DFT results

formula	space group	system	functional	work function [eV]
Cu1 Se1	P4/nmm	sheet, number of layers: 1	GGA-PBE	5.58